According to TASK on r2SCAN+rVV10 geometries, 2H-WS2 (P63/mmc) with a substitutional Ge_S density of 7.7×10²⁰ cm⁻³ (2.08% of the S sublattice) (bulk layered crystal, periodic array of neutral dopants, at the undoped r2SCAN+rVV10 lattice, site symmetry 3m, no spin-orbit coupling) (remark: not checked against measurements; another form is close in energy, and other methods may prefer it; other states lie between the host-like edges) has a calculated doping-induced band gap change between the host-like band edges of -0.060 eV.